Calculations on Cr3Si-type Nb3Rh with DFT (r2SCAN) yield a share of the positive part of the expansion at 300 K that modes with a negative Grüneisen parameter cancel, by r2SCAN of 0.00 %, a mean linear thermal expansion at 300 K in the full quasi-harmonic approximation by r2SCAN of 5.6 10⁻⁶/K and a thermal stress on silicon for each kelvin (from the expansion by r2SCAN) of 1.03 MPa/K.

With DFT (r2SCAN), we obtain for a (100)-oriented spinel CdRh2O4 surface a surface energy of 1.66 J/m².

Calculations on hexagonal Lu5Pb3 (P63/mcm) with Ziman's formula (on r²SCAN's electron-phonon coupling, with PBEsol's spin-orbit correction) yield a rise of the phonon-limited resistivity with temperature at 300 K in r2SCAN, with any correction for spin-orbit coupling of 0.342 % per K.

Calculations on the (105) surface of Sc3SbTe2 (Immm) with r²SCAN+rVV10 yield a surface energy of 0.70 J/m².

With r²SCAN+U, we obtain for trigonal Na3Co2AlO6 (P-3m1) a shear modulus of 106 GPa and a Young's modulus of 260 GPa.

Calculations on eitelite Na2Mg(CO3)2 with DFT (r2SCAN) yield a lattice thermal conductivity along a at 300 K by the Boltzmann equation in r2SCAN of 3.51 W/(m K), a lattice thermal conductivity along b at 300 K by the Boltzmann equation in r2SCAN of 3.51 W/(m K), a lattice thermal conductivity along c at 300 K by the Boltzmann equation in r2SCAN of 2.62 W/(m K), a free path beyond which half of the heat is carried at 300 K by the Boltzmann equation in r2SCAN of 7.1 nm, a mean lattice thermal conductivity with one isotope of each element at 300 K by the Boltzmann equation in r2SCAN of 3.23 W/(m K) and a share of the heat-carrying phonons' scattering that is by four-phonon collisions at 300 K by the Boltzmann equation in r2SCAN of 27.2 %.

Calculations on FeSn2 (P6222) with DFT (r2SCAN) yield a formation energy of 0.15 eV per atom.

With DFT (r2SCAN), we obtain for trigonal Ag2InAlO4 (P-3m1) a lattice thermal conductivity along a at 300 K by the Boltzmann equation in r2SCAN of 14.25 W/(m K), a lattice thermal conductivity along b at 300 K by the Boltzmann equation in r2SCAN of 14.25 W/(m K), a lattice thermal conductivity along c at 300 K by the Boltzmann equation in r2SCAN of 17.88 W/(m K), a free path beyond which half of the heat is carried at 300 K by the Boltzmann equation in r2SCAN of 41.0 nm, a mean lattice thermal conductivity with one isotope of each element at 300 K by the Boltzmann equation in r2SCAN of 15.58 W/(m K) and a share of the heat-carrying phonons' scattering that is by four-phonon collisions at 300 K by the Boltzmann equation in r2SCAN of 12.6 %.

With r²SCAN, from the optical spectrum, we obtain for orthorhombic Hf4FeN2 (Cmcm) a plasma energy of the free electrons of 2.52 eV.

Calculations on LuAgTe2 (P3m1) with DFT (r2SCAN) yield a lattice thermal conductivity in its best direction at 300 K by the Boltzmann equation in r2SCAN of 0.92 W/(m K).

With DFT (r2SCAN), we obtain for wurtzite-derived Zn3MoN4 a density of 5.97 g/cm³, an energy above competing phases of -128 meV/atom and a cohesive energy of 4.01 eV/atom.

Calculations on cubic Ta3Re (Fm-3m) with DFT (r2SCAN) yield a density of 17.90 g/cm³, an energy above competing phases of 59 meV/atom, a cohesive energy of 8.10 eV/atom and a states at Fermi level of 0.74 per eV per atom.

Calculations on Sr9Pb3O2 (P-3m1) with DFT (r2SCAN) yield a formation energy of -1.30 eV per atom.

Experiment gives Pd4S (P-421c) a formation enthalpy of -67 kJ/mol (298 K). Calculations on Pd4S (P-421c) with DFT (r2SCAN) yield a formation energy of -0.22 eV per atom.

Calculations on rhombohedral MgZnTeSe (R3m) with r²SCAN+rVV10 yield a bulk modulus of 49 GPa.

Calculations on monoclinic K2N2Cl (C2/m) with r²SCAN, with a whole hole (remark: may be 1 to 2 eV off in a magnet with no gap) yield a first peak of the N K edge with a whole hole of 399.15 eV, a first inflection of the N K edge with a whole hole of 398.7 eV and a tallest peak of the N K edge with a whole hole of 399.2 eV.